Computed values

orthorhombic iridium monosilicide [Pnma], I_i, alternative low-energy site, I kicks out a host Si atom and occupies its site, coordinated by 6 Ir and 3 Si, 0.13 Å from the nearest ideal Si position, with host Si displaced off-lattice by r2SCAN meta-GGA -> lowest of the three local vibrational mode energies of I (host atoms fixed) 20 meV, second-lowest of the three local vibrational mode energies of I (host atoms fixed) 23 meV, vibrational quantum hν of I in a rigid host (stiffest of three modes) 24 meV
cubic IrAl [Pm-3m], one I atom captured by the Ir monovacancy, I adjacent to 8 Al and 6 Ir by r2SCAN meta-GGA (remark: the real crystal is probably full of vacancies, unlike this ideal one) -> lowest of the three local vibrational mode energies of I (host atoms fixed) 17 meV, second-lowest of the three local vibrational mode energies of I (host atoms fixed) 17 meV, vibrational quantum hν of I in a rigid host (stiffest of three modes) 17 meV